[r2SCAN+rVV10 with HSE06 band edges] Ir(111) coating on fluorite-structured CdF₂(111): ΦBn = 0.91 eV
[r2SCAN+rVV10] Pmn21 Cu2MgSiS4(010) on I41/a CaZnF4(101): separation work = 0.55 J/m2, shortest interatomic distance across the interface = 1.89 Å, interface dipole barrier = -0.18 eV
[r2SCAN with HSE06 band edges] Cd on a Ga₂AsSb(001) substrate (remark: this method failed a lab check: a barrier's change between two contacts on one III–V crystal; this method failed a lab check: a barrier's change between two nitrides or other such compounds on Si or Ge): ΦBn = 0.37 eV, ΦBp = 0.04 eV
[r2SCAN+rVV10] BiInO₃(010) [Pna2₁] grown on PbZrO₃(100) [Pbam]: separation work = 0.86 J/m2, shortest interatomic distance across the interface = 2.13 Å, interface dipole barrier = -0.48 eV
[r2SCAN+rVV10] CdSnP₂(110) [I4̄2d] grown on CdSnAs₂(110) [I4̄2d]: separation work = 1.49 J/m2, shortest interatomic distance across the interface = 2.53 Å, interface dipole potential step = 0.13 eV
[a dielectric-dependent hybrid+SOC] Na₀.₅K₀.₅TaO₃/LaScO₃ heterojunction, pseudomorphic on Sr₀.₅Pb₀.₅Hf₀.₅Ti₀.₅O₃(001) (remark: this method failed a lab check: barrier for electrons): CBM of LaScO3 relative to Na0.5K0.5TaO3 = 2.425 eV
[r2SCAN+rVV10 with HSE06 band edges] film of Si(111) [Fd3̄m] on HfSe₂(0001) [P3̄m1]: VBM of Si relative to HfSe₂ = -0.06 eV, CBM of Si relative to HfSe₂ = 0.06 eV
[HSE06] Br_i at the Si/Si₀.₇₅Ge₀.₂₅(001) heterointerface, areal density 1.66 × 10¹⁴ cm⁻² (remark: the alloy is an ordered stand-in): energy to transfer the dopant from the Si₀.₇₅Ge₀.₂₅ interior to the interface = 0.00 eV, solute segregation energy ΔE_seg referenced to a bulk-like site in Si = -0.04 eV, energy of transfer from bulk Si₀.₇₅Ge₀.₂₅ to bulk silicon = 0.04 eV
[r2SCAN+rVV10] Cu3Au(111) on Al2O3(0001) (corundum structure): vertical distance across the interface = 2.04 Å
[r2SCAN] interface between Pb₃Bi and a-SiO₂ (remark: a learned potential made the glass): effective work function of the metal on the dielectric = 3.899 eV, vacuum work function of the electrode cleaved from the insulator = 3.892 eV, W_sep (unrelaxed) = 0.057 J/m2
[r2SCAN+rVV10 with HSE06 band edges] Ag(100)/1L ZrS₃ (remark: the sheet didn't stay whole; this method failed a lab check: a barrier's change between two contacts, against spectra): ΦBn = 0.651 eV, ΦBp = 1.373 eV
[r2SCAN+rVV10 with HSE06 band edges] film of NaScO₂(101̄4) [R3̄m] on Y₂SiO₅(101̄) [C2/c]: VBM of NaScO₂ relative to Y₂SiO₅ = 0.74 eV, CBM of NaScO₂ relative to Y₂SiO₅ = -0.03 eV